Computed values

Compound & Space group & System & Functional & Remark & Result \\
\hline
Be$_2$CsI$_5$ & C2, monoclinic & Te substituting for I (site 1 of 3), 1-in-20 replacement & r2SCAN+D3(BJ)-ATM & - & net magnetic moment of the simulation cell (spin only) 1 μ_B; maximum spin magnetic moment on a single atom 0.364 μ_B \\
GaIn$_2$N$_4$Sc & R3m, rhombohedral & Cd substituting for In (site 2 of 2), 1-in-8 replacement & DFT-r2SCAN & - & ΔE$_{sub}$ 1.8 eV \\
hexagonal Si$_3$Ti$_5$ & - & Hf substituting for Ti (8-fold site), 1-in-30 replacement & DFT-r2SCAN & - & a-axis lattice constant 7.461 Å; unit-cell parameter c 5.135 Å; ⟨d⟩ from the doped site to its 8 NNs 2.669 Å; change in cell volume per atom 0.908 % \\
(11$\bar{2}$0) B$_3$InN$_4$ surface & P3m1, trigonal & film thickness 4.1 Å & r2SCAN+SOC & doubtful: it includes the strain energy of another functional's geometry & surface energy σ 0.2 J m⁻² \\
(001) LiN$_2$U surface & I4$_1$/amd, tetragonal & film thickness 11.0 Å & DFT-PBEsol & - & average nearest-neighbour interatomic distance 2.171 Å; geometric slab thickness excluding atomic radii 8.123 Å; separation of the closest pair of atoms 2.162 Å \\
AlFe$_2$Ti & P4/mmm, tetragonal & neutral O interstitial, 32-atom cell, chemical potentials of the pure elements & DFT-PBEsol & - & E$_{form}$ -1.9 eV \\
HgMg$_3$Se$_4$ & P$\bar{4}$3m, cubic & S substituting for Se, 1-in-16 replacement & r2SCAN+rVV10 & - & calculated largest eigenvalue gap in the neighborhood of the Fermi level 1.811 eV; calculated ε(lowest unoccupied) − ε(highest occupied) 1.811 eV \\
MgPb$_7$S$_4$Se$_4$ & Cm, monoclinic & - & DFT-r2SCAN & - & mass per unit volume 7.352 g/cm^3; average nearest-neighbour interatomic distance 2.864 Å; a-axis lattice constant 27.83 Å; unit-cell parameter b 4.224 Å; unit-cell parameter c 7.401 Å; conventional-cell β 94.97 ° \\
Hf$_3$Si$_2$ & P4/mbm, tetragonal & Pd substituting for Si, 12.5% Pd doping & BEEF-vdW & - & N(E) within ~0.4 eV of E$_F$ 0.754 states/eV per atom \\
Ba$_2$O$_9$Si$_3$Sr & R$\bar{3}$m, rhombohedral & - & optB86b-vdW & doubtful: it includes the strain energy of another functional's geometry & mixing enthalpy with respect to R$\bar{3}$m BaSiO$_3$ and R$\bar{3}$m SrSiO$_3$ 11.15 meV atom⁻¹ \\
CrIrPt2 & P4/mmm & neutral Ir-on-Cr antisite, 32-atom cell & DFT-PBEsol & - & average outward breathing displacement of the defect's nearest neighbours 0.021 Å; displacement d$_{max}$ of the most displaced host atom 0.023 Å \\
GaNbZn$_2$ & P4/mmm, tetragonal & neutral Zn-on-Nb antisite, 32-atom cell, chemical potentials of the pure elements & DFT-HSE06 & doubtful: it includes the strain energy of another functional's geometry & E$_{form}$ 2.7 eV \\
NiCuSn6 & R-3 & (11-20) surface, 9.3 Å film & DFT-PBEsol & - & surface energy σ 0.7 J m⁻² \\
(100) MoPt$_3$ surface & I4/mmm, tetragonal & film thickness 3.9 Å & DFT-HSE06 & - & calculated bandgap 0.0 eV \\
Al$_4$CoNiPt$_4$ & Amm2, orthorhombic & - & DFT-r2SCAN & - & mass per unit volume 12.20 g/cm^3; average nearest-neighbour interatomic distance 2.608 Å; a-axis lattice constant 3.599 Å; unit-cell parameter b 3.859 Å; unit-cell parameter c 19.71 Å; mean separation ⟨d⟩ between aluminum and its 14 closest neighbors 2.821 Å \\
SrZrGe2O7 & C2 & N substituting for O (site 3 of 4), 1 in 21 & DFT-HSE06 & - & calculated largest eigenvalue gap in the neighborhood of the Fermi level 2.878 eV; calculated ε(lowest unoccupied) − ε(highest occupied) 2.878 eV; net magnetic moment of the simulation cell (spin only) 1 μ_B; maximum spin magnetic moment on a single atom 0.663 μ_B \\
Al$_2$Co & P4/mmm, tetragonal & Ge substituting for Al, 1-in-16 replacement & DFT (LDA) & - & N(E) within ~0.4 eV of E$_F$ 0.479 states/eV per atom \\
Ba$_3$CaMg$_2$ & P4/mmm, tetragonal & - & DFT-r2SCAN & - & a-axis lattice constant 4.357 Å; unit-cell parameter c 14.63 Å; mass per unit volume 2.993 g/cm^3; average nearest-neighbour interatomic distance 3.850 Å; separation of the closest pair of atoms 3.761 Å \\
TaW3Se6Te2 & Pmm2 & Bi substituting for Se (site 1 of 3), 4.17% Bi & rVV10 & - & N(E) within ~0.4 eV of E$_F$ 0.416 states/eV per atom \\
Cl$_6$KNaSn$_2$ & R3, rhombohedral & neutral Na-on-Sn antisite (6-fold site), 30-atom cell, chemical potentials of the pure elements & DFT-HSE06 & - & E$_{form}$ -0.9 eV \\
Co4Ag5Cu3 & P3m1 & - & PBEsol+SOC & - & N(E) within ~0.4 eV of E$_F$ 0.756 states/eV per atom; maximum spin magnetic moment on a single atom 1.752 μ_B; magnitude of the largest atomic orbital magnetic moment 0.112 μ_B \\
(11$\bar{2}$0) C$_3$Si$_2$Ti surface & P3m1, trigonal & film thickness 7.8 Å & PET-MAD-S 1.6+D3(BJ) (machine-learned potential) & - & surface energy σ 2.6 J m⁻² \\
(0001) AlPd$_2$Sc$_4$ surface & R$\bar{3}$m, rhombohedral & film thickness 22.0 Å & DFT-PBEsol & - & work function Φ 2.7 eV \\
(010) GaNbO$_4$ surface & Pnc2, orthorhombic & film thickness 9.3 Å & DFT-r2SCAN & - & surface energy σ 1.6 J m⁻² \\